compound  space group  system  theory  remark  result
MoP4 (molybdenum tetraphosphide)  C2/c  r2SCAN-optimized geometry with lattice parameters a < c < b  r2SCAN+SOC + Boltzmann transport with a constant mean free path  the same calculation in r2SCAN missed its lab check; its Fermi surface is small, so slight doping could change this greatly; a component's sign depends on the scattering that is assumed  ordinary RH at 295 K (low-field limit, directional average, negative if electron-like) -47.4 ×10⁻¹⁰ m³/C
RbCu4S3  P4/mmm  r2SCAN lattice parameters and atomic positions  LAK + Boltzmann transport with a constant relaxation time  the same calculation in r2SCAN missed its lab check on Hall coefficients for a constant mean free path; so anisotropic that a polycrystal's value can lie far from the mean  295 K ordinary Hall coeff. (low field, B along a, − for electrons, + for holes) 7.76 ×10⁻¹⁰ m³/C; RH (ordinary, B → 0, B ∥ c, T = 295 K, negative if electron-like) 4.52 ×10⁻¹⁰ m³/C; ordinary RH at 295 K (low-field limit, directional average, negative if electron-like) 6.68 ×10⁻¹⁰ m³/C
IrTe2 (iridium ditelluride)  C2  r²SCAN geometry, b < a < c setting  r2SCAN + Boltzmann transport with a constant mean free path  this method missed its lab check; without dispersion, so weakly bound layers or chains may lie too far apart; the mean Hall coefficient's sign depends on the scattering that is assumed; so anisotropic that a polycrystal's value can lie far from the mean  ordinary RH at 295 K (low-field limit, directional average, negative if electron-like) 5.35 ×10⁻¹⁰ m³/C
LaAuCd  P-62m  r2SCAN lattice parameters and atomic positions  r2SCAN+SOC + Boltzmann transport with a constant mean free path  the same calculation in r2SCAN missed its lab check; a component's sign depends on the scattering that is assumed  295 K ordinary Hall coeff. (low field, B along a, − for electrons, + for holes) 0.541 ×10⁻¹⁰ m³/C; RH (ordinary, B → 0, B ∥ c, T = 295 K, negative if electron-like) 2.83 ×10⁻¹⁰ m³/C; ordinary RH at 295 K (low-field limit, directional average, negative if electron-like) 1.30 ×10⁻¹⁰ m³/C
TlCu6S4  I4/mmm  r2SCAN lattice parameters and atomic positions  r2SCAN + Boltzmann transport with a constant mean free path  this method missed its lab check; so anisotropic that a polycrystal's value can lie far from the mean  295 K ordinary Hall coeff. (low field, B along a, − for electrons, + for holes) 6.18 ×10⁻¹⁰ m³/C; RH (ordinary, B → 0, B ∥ c, T = 295 K, negative if electron-like) 9.94 ×10⁻¹⁰ m³/C; ordinary RH at 295 K (low-field limit, directional average, negative if electron-like) 7.43 ×10⁻¹⁰ m³/C
IrGe  Pnma  r2SCAN structure, axes b < a < c  PBEsol + Boltzmann transport with a constant mean free path  the same calculation in r2SCAN missed its lab check; so anisotropic that a polycrystal's value can lie far from the mean  295 K ordinary Hall coeff. (low field, B along a, − for electrons, + for holes) 1.36 ×10⁻¹⁰ m³/C; 295 K ordinary Hall coeff. (low field, B along b, − for electrons, + for holes) 0.863 ×10⁻¹⁰ m³/C; RH (ordinary, B → 0, B ∥ c, T = 295 K, negative if electron-like) 2.11 ×10⁻¹⁰ m³/C; ordinary RH at 295 K (low-field limit, directional average, negative if electron-like) 1.45 ×10⁻¹⁰ m³/C
SrRh2P2  I4/mmm  r2SCAN lattice parameters and atomic positions  r2SCAN + Boltzmann transport with a constant mean free path  this method missed its lab check; the mean Hall coefficient's sign depends on the scattering that is assumed  295 K ordinary Hall coeff. (low field, B along a, − for electrons, + for holes) -0.583 ×10⁻¹⁰ m³/C; RH (ordinary, B → 0, B ∥ c, T = 295 K, negative if electron-like) -1.53 ×10⁻¹⁰ m³/C; ordinary RH at 295 K (low-field limit, directional average, negative if electron-like) -0.898 ×10⁻¹⁰ m³/C
Rh2B  Pnma  r²SCAN geometry, b < a < c setting  HSE06 + Boltzmann transport with a constant relaxation time  the same calculation in r2SCAN missed its lab check on Hall coefficients for a constant mean free path; a component's sign depends on the scattering that is assumed  295 K ordinary Hall coeff. (low field, B along a, − for electrons, + for holes) -1.95 ×10⁻¹⁰ m³/C; 295 K ordinary Hall coeff. (low field, B along b, − for electrons, + for holes) -2.08 ×10⁻¹⁰ m³/C; RH (ordinary, B → 0, B ∥ c, T = 295 K, negative if electron-like) 1.28 ×10⁻¹⁰ m³/C; ordinary RH at 295 K (low-field limit, directional average, negative if electron-like) -0.917 ×10⁻¹⁰ m³/C
TlBi2  P6/mmm  r2SCAN lattice parameters and atomic positions  r2SCAN + Boltzmann transport with a constant mean free path  this method missed its lab check; without dispersion, so weakly bound layers or chains may lie too far apart; the lattice has imaginary phonons at 295 K in one or more functionals; a component's sign depends on the scattering that is assumed  295 K ordinary Hall coeff. (low field, B along a, − for electrons, + for holes) -0.894 ×10⁻¹⁰ m³/C; RH (ordinary, B → 0, B ∥ c, T = 295 K, negative if electron-like) -4.41 ×10⁻¹⁰ m³/C; ordinary RH at 295 K (low-field limit, directional average, negative if electron-like) -2.06 ×10⁻¹⁰ m³/C
LiHg3  P63/mmc  r2SCAN lattice parameters and atomic positions  PBEsol + Boltzmann transport with a constant mean free path  the same calculation in r2SCAN missed its lab check  295 K ordinary Hall coeff. (low field, B along a, − for electrons, + for holes) -1.26 ×10⁻¹⁰ m³/C; RH (ordinary, B → 0, B ∥ c, T = 295 K, negative if electron-like) -0.391 ×10⁻¹⁰ m³/C; ordinary RH at 295 K (low-field limit, directional average, negative if electron-like) -0.973 ×10⁻¹⁰ m³/C
Zr5Rh2In4  Pbam  crystal structure from r2SCAN, cell edges c, a, b in order of increasing length  HSE06 + Boltzmann transport with a constant mean free path  the same calculation in r2SCAN missed its lab check; so anisotropic that a polycrystal's value can lie far from the mean  295 K ordinary Hall coeff. (low field, B along a, − for electrons, + for holes) -12.0 ×10⁻¹⁰ m³/C; 295 K ordinary Hall coeff. (low field, B along b, − for electrons, + for holes) -7.14 ×10⁻¹⁰ m³/C; RH (ordinary, B → 0, B ∥ c, T = 295 K, negative if electron-like) -74.1 ×10⁻¹⁰ m³/C; ordinary RH at 295 K (low-field limit, directional average, negative if electron-like) -31.1 ×10⁻¹⁰ m³/C
YIrSn  Pnma  r²SCAN geometry, b < a < c setting  LAK + Boltzmann transport with a constant mean free path  the same calculation in r2SCAN missed its lab check; a component's sign depends on the scattering that is assumed; so anisotropic that a polycrystal's value can lie far from the mean  295 K ordinary Hall coeff. (low field, B along a, − for electrons, + for holes) 3.11 ×10⁻¹⁰ m³/C; 295 K ordinary Hall coeff. (low field, B along b, − for electrons, + for holes) -0.793 ×10⁻¹⁰ m³/C; RH (ordinary, B → 0, B ∥ c, T = 295 K, negative if electron-like) 0.590 ×10⁻¹⁰ m³/C; ordinary RH at 295 K (low-field limit, directional average, negative if electron-like) 0.970 ×10⁻¹⁰ m³/C
Ni2Si  Pnma  r2SCAN structure, axes b < a < c  PBEsol + Boltzmann transport with a constant mean free path  the same calculation in r2SCAN missed its lab check; the mean Hall coefficient's sign depends on the scattering that is assumed  295 K ordinary Hall coeff. (low field, B along a, − for electrons, + for holes) -0.232 ×10⁻¹⁰ m³/C; 295 K ordinary Hall coeff. (low field, B along b, − for electrons, + for holes) -1.72 ×10⁻¹⁰ m³/C; RH (ordinary, B → 0, B ∥ c, T = 295 K, negative if electron-like) 0.116 ×10⁻¹⁰ m³/C; ordinary RH at 295 K (low-field limit, directional average, negative if electron-like) -0.612 ×10⁻¹⁰ m³/C
PdBe12  I4/mmm  r2SCAN lattice parameters and atomic positions  LAK + Boltzmann transport with a constant mean free path  the same calculation in r2SCAN missed its lab check; a component's sign depends on the scattering that is assumed  295 K ordinary Hall coeff. (low field, B along a, − for electrons, + for holes) 3.91 ×10⁻¹⁰ m³/C; RH (ordinary, B → 0, B ∥ c, T = 295 K, negative if electron-like) -0.884 ×10⁻¹⁰ m³/C; ordinary RH at 295 K (low-field limit, directional average, negative if electron-like) 2.31 ×10⁻¹⁰ m³/C
V2GaC  P63/mmc  r2SCAN lattice parameters and atomic positions  r2SCAN+SOC + Boltzmann transport with a constant relaxation time  the same calculation in r2SCAN missed its lab check on Hall coefficients for a constant mean free path  295 K ordinary Hall coeff. (low field, B along a, − for electrons, + for holes) -3.35 ×10⁻¹⁰ m³/C; RH (ordinary, B → 0, B ∥ c, T = 295 K, negative if electron-like) 0.093 ×10⁻¹⁰ m³/C; ordinary RH at 295 K (low-field limit, directional average, negative if electron-like) -2.20 ×10⁻¹⁰ m³/C
Ga (gallium)  Cmce  r2SCAN-optimized geometry with lattice parameters a < c < b  LAK + Boltzmann transport with a constant relaxation time  the same calculation in r2SCAN missed its lab check on Hall coefficients for a constant mean free path; a component's sign depends on the scattering that is assumed; so anisotropic that a polycrystal's value can lie far from the mean  295 K ordinary Hall coeff. (low field, B along a, − for electrons, + for holes) -5.77 ×10⁻¹⁰ m³/C; 295 K ordinary Hall coeff. (low field, B along b, − for electrons, + for holes) -0.669 ×10⁻¹⁰ m³/C; RH (ordinary, B → 0, B ∥ c, T = 295 K, negative if electron-like) -9.32 ×10⁻¹⁰ m³/C; ordinary RH at 295 K (low-field limit, directional average, negative if electron-like) -5.25 ×10⁻¹⁰ m³/C